{"compound": "MgPd5Ga", "space_group": "P4/mmm, No. 123", "system": "neutral Pd monovacancy (11-fold site), supercell size: 28 atoms", "method": "r2SCAN", "mean outward shift of the defect site's first shell of neighbours [Å]": -0.041, "largest shift of a host atom [Å]": 0.126}
{"compound": "MnPt9Sn2", "space_group": "P4/mmm, No. 123", "system": "neutral Sn monovacancy, supercell size: 24 atoms", "method": "r2SCAN", "mean outward shift of the defect site's first shell of neighbours [Å]": -0.050, "largest shift of a host atom [Å]": 0.117}
{"compound": "Ti2CuAl", "space_group": "P3m1, No. 156", "system": "neutral Al monovacancy (next to 6 Al, 3 Cu and 3 Ti), supercell size: 32 atoms", "method": "r2SCAN", "mean outward shift of the defect site's first shell of neighbours [Å]": 0.012, "largest shift of a host atom [Å]": 0.083}
{"compound": "Hf3Zr3TaN8", "space_group": "R-3m, No. 166", "system": "neutral N monovacancy (5-fold site), supercell size: 30 atoms", "method": "r2SCAN", "mean outward shift of the defect site's first shell of neighbours [Å]": 0.036, "largest shift of a host atom [Å]": 0.096}
{"compound": "Hf6In2N", "space_group": "Fm-3m, No. 225", "system": "neutral In monovacancy, supercell size: 36 atoms", "method": "r2SCAN", "mean outward shift of the defect site's first shell of neighbours [Å]": 0.022, "largest shift of a host atom [Å]": 0.055}
{"compound": "RbBe2F5", "space_group": "C2, No. 5", "system": "neutral Be monovacancy, supercell size: 32 atoms", "method": "HSE06", "mean outward shift of the defect site's first shell of neighbours [Å]": -0.035, "largest shift of a host atom [Å]": 1.179}
{"compound": "PtAgF6", "space_group": "P-31c", "system": "neutral Pt vacancy, 48-atom cell", "method": "r2SCAN", "mean outward shift of the defect site's first shell of neighbours [Å]": 0.292, "largest shift of a host atom [Å]": 0.379}
{"compound": "Sc5In2AlN8", "space_group": "P2/m", "system": "neutral Sc-on-In antisite (site 2 of 2), 32-atom cell", "method": "r2SCAN", "mean outward shift of the defect site's first shell of neighbours [Å]": -0.038, "largest shift of a host atom [Å]": 0.046}
{"compound": "Ti3Ag4", "space_group": "I4/mmm, No. 139", "system": "neutral Ag monovacancy (next to 9 Ag and 5 Ti), supercell size: 35 atoms", "method": "r2SCAN", "mean outward shift of the defect site's first shell of neighbours [Å]": -0.073, "largest shift of a host atom [Å]": 0.212}
{"compound": "Ti5Ru6Sb", "space_group": "Immm, No. 71", "system": "neutral Ru monovacancy (next to 6 Ru, 2 Sb and 6 Ti), supercell size: 24 atoms", "method": "r2SCAN", "mean outward shift of the defect site's first shell of neighbours [Å]": -0.029, "largest shift of a host atom [Å]": 0.124}
{"compound": "In4As3Sb", "space_group": "P1", "system": "neutral In vacancy (site 5 of 5), 32-atom cell", "method": "r2SCAN", "mean outward shift of the defect site's first shell of neighbours [Å]": -0.271, "largest shift of a host atom [Å]": 0.344}
{"compound": "BaSrPdAg", "space_group": "F-43m, No. 216", "system": "neutral Ag monovacancy, supercell size: 32 atoms", "method": "r2SCAN", "mean outward shift of the defect site's first shell of neighbours [Å]": -0.019, "largest shift of a host atom [Å]": 0.101}
{"compound": "Sr3ScIn12", "space_group": "P4/mmm, No. 123", "system": "neutral Sr monovacancy (site 1 of 2), supercell size: 32 atoms", "method": "r2SCAN", "mean outward shift of the defect site's first shell of neighbours [Å]": -0.172, "largest shift of a host atom [Å]": 0.263}
{"compound": "MnCr2Se4", "space_group": "P-1, No. 2", "system": "neutral Cr monovacancy, supercell size: 28 atoms", "method": "PBEsol", "mean outward shift of the defect site's first shell of neighbours [Å]": 0.018, "largest shift of a host atom [Å]": 0.151}
{"compound": "KTlTeSe4", "space_group": "Cm, No. 8", "system": "neutral K monovacancy, supercell size: 28 atoms", "method": "r2SCAN", "mean outward shift of the defect site's first shell of neighbours [Å]": -0.038, "largest shift of a host atom [Å]": 0.555}
{"compound": "W3MoS6Te2", "space_group": "P-6m2", "system": "neutral S vacancy (site 3 of 3), 36-atom cell", "method": "rev-vdW-DF2", "mean outward shift of the defect site's first shell of neighbours [Å]": 0.021, "largest shift of a host atom [Å]": 0.103}
{"compound": "ScHf2Zr4Ti", "space_group": "P4/mmm, No. 123", "system": "neutral Sc-on-Hf antisite (next to 4 Ti and 8 Zr), supercell size: 32 atoms", "method": "r2SCAN", "mean outward shift of the defect site's first shell of neighbours [Å]": 0.030, "largest shift of a host atom [Å]": 0.059}
{"compound": "SrPb2SnTe4", "space_group": "P4/mmm, No. 123", "system": "neutral Sr monovacancy, supercell size: 32 atoms", "method": "r2SCAN", "mean outward shift of the defect site's first shell of neighbours [Å]": 0.032, "largest shift of a host atom [Å]": 0.178}
{"compound": "TiCrAlC", "space_group": "P-6m2, No. 187", "system": "neutral C monovacancy, supercell size: 32 atoms", "method": "r2SCAN", "mean outward shift of the defect site's first shell of neighbours [Å]": 0.030, "largest shift of a host atom [Å]": 0.068}
{"compound": "FeCoPt2", "space_group": "I4/mmm, No. 139", "system": "neutral Co-on-Fe antisite, supercell size: 32 atoms", "method": "r2SCAN", "mean outward shift of the defect site's first shell of neighbours [Å]": -0.009, "largest shift of a host atom [Å]": 0.018}
{"compound": "CsMg2Cd2As3", "space_group": "P4mm, No. 99", "system": "neutral As monovacancy (next to 4 Mg), supercell size: 32 atoms", "method": "r2SCAN", "mean outward shift of the defect site's first shell of neighbours [Å]": 0.003, "largest shift of a host atom [Å]": 0.110}
{"compound": "TaCo4Cu", "space_group": "F-43m, No. 216", "system": "neutral Cu-on-Co antisite, supercell size: 24 atoms", "method": "r2SCAN", "mean outward shift of the defect site's first shell of neighbours [Å]": 0.019, "largest shift of a host atom [Å]": 0.043}
{"compound": "Ge3Sb2Se2Te4", "space_group": "Cm, No. 8", "system": "neutral Te monovacancy (site 2 of 4), supercell size: 33 atoms", "method": "r²SCAN+rVV10", "mean outward shift of the defect site's first shell of neighbours [Å]": -0.121, "largest shift of a host atom [Å]": 0.350}
{"compound": "ZnV2O6", "space_group": "Amm2", "system": "neutral O vacancy (2-fold site), 36-atom cell", "method": "r2SCAN", "remark": "doubtful: the result may have an error that comes from the set-up or the analysis", "mean outward shift of the defect site's first shell of neighbours [Å]": 0.166}
{"compound": "PtBi2Se", "space_group": "R-3m", "system": "neutral Se vacancy, 28-atom cell", "method": "r2SCAN", "mean outward shift of the defect site's first shell of neighbours [Å]": 0.056, "largest shift of a host atom [Å]": 0.082}
{"compound": "LaBi3Fe4O12", "space_group": "Pm, No. 6", "system": "neutral Fe-on-Bi antisite (site 2 of 3), supercell size: 40 atoms", "method": "r2SCAN", "mean outward shift of the defect site's first shell of neighbours [Å]": -0.100, "largest shift of a host atom [Å]": 0.435}
{"compound": "Ti2VO6", "space_group": "P42/mnm", "system": "neutral Ti-on-V antisite, 36-atom cell", "method": "PBEsol", "mean outward shift of the defect site's first shell of neighbours [Å]": 0.034, "largest shift of a host atom [Å]": 0.048}
{"compound": "Ge5Si2", "space_group": "Cm, No. 8", "system": "neutral Si monovacancy (site 2 of 4), supercell size: 42 atoms", "method": "r2SCAN", "mean outward shift of the defect site's first shell of neighbours [Å]": -0.227, "largest shift of a host atom [Å]": 0.406}
{"compound": "Ca3LaZn8", "space_group": "P3, No. 143", "system": "neutral Zn monovacancy (site 1 of 4), supercell size: 36 atoms", "method": "r2SCAN", "mean outward shift of the defect site's first shell of neighbours [Å]": 0.006, "largest shift of a host atom [Å]": 0.090}
{"compound": "NiSbO2", "space_group": "C222_1, No. 20", "system": "neutral O monovacancy, supercell size: 32 atoms", "method": "r2SCAN", "mean outward shift of the defect site's first shell of neighbours [Å]": -0.268, "largest shift of a host atom [Å]": 0.826}
{"compound": "ordered In0.25Ga0.25Al0.5N", "space_group": "P-42c, No. 112", "system": "neutral Ga monovacancy, supercell size: 32 atoms", "method": "r2SCAN", "mean outward shift of the defect site's first shell of neighbours [Å]": 0.351, "largest shift of a host atom [Å]": 0.354}
{"compound": "YCd2BiO6", "space_group": "R3, No. 146", "system": "neutral Bi monovacancy, supercell size: 40 atoms", "method": "r2SCAN", "mean outward shift of the defect site's first shell of neighbours [Å]": 0.219, "largest shift of a host atom [Å]": 0.423}